With r2SCAN with HSE06's shift, we obtain for Ge<sub>20</sub>Te<sub>49</sub>Se<sub>31</sub> glass (remark: a learned potential made the glass) an index of refraction at 1550 nm of 3.657.

With r2SCAN with HSE06's shift, we obtain for Si<sub>48</sub>Se<sub>52</sub> glass (remark: a learned potential made the glass) an index of refraction at 1550 nm of 2.438.

Calculations on Ge<sub>27</sub>Te<sub>46</sub>Se<sub>27</sub> glass with r2SCAN with HSE06's shift (remark: a learned potential made the glass) yield an index of refraction at 1550 nm of 3.435.

With r2SCAN with HSE06's shift, we obtain for As<sub>42</sub>Te<sub>23</sub>Se<sub>35</sub> glass (remark: a learned potential made the glass) an index of refraction at 1550 nm of 3.386.

Calculations on Ge<sub>28</sub>Sb<sub>19</sub>Te<sub>26</sub>Se<sub>27</sub> glass with r2SCAN with HSE06's shift (remark: a learned potential made the glass) yield an index of refraction at 1550 nm of 4.239.

With r2SCAN with HSE06's shift, we obtain for Ge<sub>49</sub>Se<sub>14</sub>S<sub>37</sub> glass (remark: a learned potential made the glass) an index of refraction at 1550 nm of 3.206.

Calculations on Ge<sub>36</sub>Se<sub>64</sub> glass with r2SCAN with HSE06's shift (remark: a learned potential made the glass) yield an index of refraction at 1550 nm of 2.561.

Calculations on amorphous Ge45Sb25Te30 with r2SCAN with HSE06's shift (remark: a learned potential made the glass) yield an index of refraction at 1550 nm of 5.225.

Calculations on Ge<sub>36</sub>Sb<sub>32</sub>Te<sub>32</sub> glass with r2SCAN with HSE06's shift (remark: a learned potential made the glass) yield an index of refraction at 1550 nm of 5.199.

With r2SCAN with HSE06's shift, we obtain for Ge<sub>33</sub>Te<sub>29</sub>Se<sub>7</sub>S<sub>31</sub> glass (remark: a learned potential made the glass) an index of refraction at 1550 nm of 3.099.

With r2SCAN with HSE06's shift, we obtain for In<sub>11</sub>Sb<sub>33</sub>Se<sub>56</sub> glass (remark: a learned potential made the glass) an index of refraction at 1550 nm of 3.496.

With r2SCAN with HSE06's shift, we obtain for As<sub>21</sub>Sb<sub>29</sub>Te<sub>18</sub>Se<sub>32</sub> glass (remark: a learned potential made the glass) an index of refraction at 1550 nm of 3.950.